DFT results

1. diffusion of the pair of substitutional Cl and a vacancy on Cu sites along the (101)[010] symmetric tilt grain boundary in θ-CuAl2: PBEsol (remark: not checked against measurements; the defect's lowest form includes an antisite, and might come apart; a lower structure of the clean boundary exists) segregation energy from the same defect in bulk CuAl2 (negative if bound) -1.16 eV